With GGA-PBEsol, we obtain for BaAg2CuTe3 (space group No. 12) a density of 7.32 g/cc and a DOS(EF) of 0.09 per eV per atom.
With r²SCAN, we obtain for TiBe2B4 (space group No. 71) a density of 3.27 g/cc, a cohesive energy of 5.70 eV atom⁻¹ and a DOS(EF) of 0.153 per eV per atom.
With r²SCAN, we obtain for sodium tellurate(IV) (Na2TeO3) (space group No. 14) a density of 4.26 g/cc, a formation energy with respect to competing phases of -59 meV/atom and a cohesive energy of 3.78 eV atom⁻¹.
Calculations on stannous chlorophosphate (Sn2(PO4)Cl) (space group No. 40) with r²SCAN yield a density of 4.28 g/cc, a formation energy with respect to competing phases of -9 meV/atom and a cohesive energy of 4.66 eV atom⁻¹.
Calculations on La4Si3 (space group I-43d) with r²SCAN yield a density of 5.21 g/cc, a formation energy with respect to competing phases of -18 meV/atom, a cohesive energy of 5.01 eV atom⁻¹ and a DOS(EF) of 0.03 per eV per atom.
Calculations on Cd2P3I (space group No. 15) with r²SCAN+rVV10 yield a density of 5.17 g/cc, a formation energy with respect to competing phases of -15 meV/atom and a cohesive energy of 2.78 eV atom⁻¹.
With r²SCAN+rVV10, we obtain for BaIrAs (space group No. 198) a density of 9.07 g/cc, a formation energy with respect to competing phases of -18 meV/atom, a cohesive energy of 5.21 eV atom⁻¹ and a DOS(EF) of 0.26 per eV per atom.
As measured, Hg3O2(SO4) (schuetteite, P3121) has a density of 8.18 g/cm³. Calculations on Hg3O2(SO4) (space group R3m) with r²SCAN+rVV10 yield a density of 8.16 g/cc and a cohesive energy of 3.14 eV atom⁻¹.
With r²SCAN, we obtain for PrPdCd4 (space group No. 187) a density of 8.64 g/cc, a formation energy with respect to competing phases of 43 meV/atom and a DOS(EF) of 0.55 per eV per atom.
Calculations on LiCl3·2H2O (space group P1) with r²SCAN+rVV10 yield a density of 1.65 g/cc and a cohesive energy of 3.14 eV atom⁻¹.
With r²SCAN, we obtain for CaBi (space group No. 225) a density of 5.99 g/cc, a formation energy with respect to competing phases of 268 meV/atom, a cohesive energy of 2.85 eV atom⁻¹ and a DOS(EF) of 1.37 per eV per atom.
Calculations on YSb3 (space group No. 221) with r²SCAN yield a density of 7.00 g/cc, a formation energy with respect to competing phases of 318 meV/atom, a cohesive energy of 3.32 eV atom⁻¹ and a DOS(EF) of 0.58 per eV per atom.
With r²SCAN, we obtain for ThPaPt4 (space group I4mm) a density of 16.89 g/cc, a formation energy with respect to competing phases of -6 meV/atom, a cohesive energy of 7.09 eV atom⁻¹ and a DOS(EF) of 0.31 per eV per atom.
Calculations on Y2ScS2 (space group No. 139) with r²SCAN yield a density of 4.21 g/cc, a cohesive energy of 5.42 eV atom⁻¹ and a DOS(EF) of 0.666 per eV per atom.
Calculations on PrMg2PdZn2 (space group Amm2) with r²SCAN yield a density of 5.95 g/cc, a formation energy with respect to competing phases of 52 meV/atom and a DOS(EF) of 0.57 per eV per atom.
Calculations on Lu2Cd3Sn3 (space group Fmmm) with LDA yield a density of 9.93 g/cc and a DOS(EF) of 0.43 per eV per atom.
As measured, PtI2 (P21/c) has a density of 7.65 g/cm³. Calculations on PtI2 (space group Pnnm) with r²SCAN+D4 yield a density of 7.31 g/cc.
In the lab, HCl (Cmc21) shows a density of 1.507 g/cm³ (rhombic, 81 K). Calculations on HCl (space group Cmc21) with r²SCAN+rVV10 yield a density of 1.68 g/cc, a formation energy with respect to competing phases of -356 meV/atom and a cohesive energy of 2.46 eV atom⁻¹.
With r²SCAN, we obtain for Mg2PtGa (space group No. 194) a density of 7.35 g/cc, a formation energy with respect to competing phases of -77 meV/atom, a cohesive energy of 3.69 eV atom⁻¹ and a DOS(EF) of 0.26 per eV per atom.
Calculations on PbBrCl3 (space group No. 14) with r²SCAN+rVV10 yield a density of 4.64 g/cc, a formation energy with respect to competing phases of 32 meV/atom and a cohesive energy of 2.60 eV atom⁻¹.
Calculations on Ti2ReGe2 (space group P4/mbm) (no spin) with r²SCAN yield a density of 9.32 g/cc, a cohesive energy of 5.42 eV atom⁻¹ and a DOS(EF) of 0.546 per eV per atom.
Calculations on La2Rh3Cd4O2 (space group No. 139) with r²SCAN yield a density of 8.22 g/cc, a formation energy with respect to competing phases of 285 meV/atom, a cohesive energy of 4.17 eV atom⁻¹ and a DOS(EF) of 0.42 per eV per atom.
Calculations on ScRhH3 (space group No. 63) with r²SCAN yield a density of 5.77 g/cc, a formation energy with respect to competing phases of -98 meV/atom, a cohesive energy of 3.93 eV atom⁻¹ and a DOS(EF) of 0.12 per eV per atom.
Calculations on NaAsSe2 (space group No. 6) with r²SCAN+rVV10 yield a density of 4.29 g/cc, a formation energy with respect to competing phases of 21 meV/atom and a cohesive energy of 3.02 eV atom⁻¹.
With r²SCAN, we obtain for CaPd2Si2 (space group No. 139) a density of 5.91 g/cc, a formation energy with respect to competing phases of -55 meV/atom, a cohesive energy of 4.74 eV atom⁻¹ and a DOS(EF) of 0.51 per eV per atom.
As measured, NbAs (I41md) has a density of 7.93 g/cm³ (tetragonal). Calculations on niobium monoarsenide (NbAs) (space group No. 109) with r²SCAN yield a density of 7.92 g/cc, a formation energy with respect to competing phases of -107 meV/atom, a cohesive energy of 5.44 eV atom⁻¹ and a DOS(EF) of 0.06 per eV per atom.
Measurements on PtP2 (Pa-3) find a density of 9.245 g/cm³ (x-ray). Calculations on pyrite-type platinum diphosphide with r²SCAN yield a density of 9.10 g/cc, a formation energy with respect to competing phases of -352 meV/atom and a cohesive energy of 4.94 eV atom⁻¹.
Calculations on Li4ZnO3 (space group No. 119) with r²SCAN+rVV10 yield a density of 3.29 g/cc, a formation energy with respect to competing phases of 46 meV/atom and a cohesive energy of 3.98 eV atom⁻¹.
With r²SCAN, we obtain for Mg2Co3Al2 (space group No. 139) a density of 4.95 g/cc, a formation energy with respect to competing phases of 95 meV/atom, a cohesive energy of 3.75 eV atom⁻¹ and a DOS(EF) of 0.27 per eV per atom.
With r²SCAN+rVV10, we obtain for Sr2CdWO6 (space group No. 14) a density of 6.97 g/cc, a formation energy with respect to competing phases of -9 meV/atom and a cohesive energy of 5.76 eV atom⁻¹.
With r²SCAN+rVV10, we obtain for AgCd2AlTe4 (space group No. 121) a density of 5.58 g/cc, a formation energy with respect to competing phases of 1 meV/atom and a cohesive energy of 2.90 eV atom⁻¹.
Calculations on CaCuSb (space group No. 194) with r²SCAN yield a density of 5.34 g/cc, a formation energy with respect to competing phases of -59 meV/atom, a cohesive energy of 3.63 eV atom⁻¹ and a DOS(EF) of 0.02 per eV per atom.